Computed values

DFT (r2SCAN) predicts that La2Pd2PBiO2 in P4mm has a density of states within about 0.2 eV of the Fermi level of 0.473 states/eV per atom, a shear modulus (Hill average) of 32.15 GPa, a Young's modulus (Hill average) of 84.81 GPa, an elastic constant C11 of 147.4 GPa, an elastic constant C12 of 58.41 GPa and an elastic constant C13 of 62.61 GPa. HSE12 gives TiNbZn2 in P4/mmm (+2% uniaxial deformation along [100]) a density of states within about 0.2 eV of the Fermi level of 0.421 states/eV per atom, a mean Fermi velocity of 5.738 10⁵ m/s, an energy relative to the unstrained cell of 2.894 meV/atom and a uniaxial stress, positive in tension of 3.069 GPa. DFT (r2SCAN) predicts that La4Pd2Zn2BC in I4/mmm (-2.4% uniaxial strain along [100]) has a density of states within about 0.2 eV of the Fermi level of 0.580 states/eV per atom, an energy relative to the unstrained cell of 2.269 meV/atom and a uniaxial stress, positive in tension of -1.246 GPa. DFT (r2SCAN) predicts that Zr3TaC2N2 in R-3m (under biaxial strain of +3% in the (0001) plane) has a density of states within about 0.2 eV of the Fermi level of 0.300 states/eV per atom, an energy relative to the unstrained cell of 34.08 meV/atom and a mean in-plane stress, positive in tension of 14.61 GPa. WC predicts that RbMoTeO6 in P312 (+1% uniaxial deformation along [0001]) has a density of states within about 0.2 eV of the Fermi level of 0.210 states/eV per atom. r²SCAN-L gives Ni3Sn4 in C2/m a density of states within about 0.2 eV of the Fermi level of 0.419 states/eV per atom. DFT (r2SCAN) gives Pt2RhAl in P4/mmm a density of states within about 0.2 eV of the Fermi level of 0.629 states/eV per atom and a mean Fermi velocity of 5.225 10⁵ m/s. hybrid DFT (HSE06) predicts that AlB in R-3m has a density of states within about 0.2 eV of the Fermi level of 0.174 states/eV per atom and a mean Fermi velocity of 14.44 10⁵ m/s.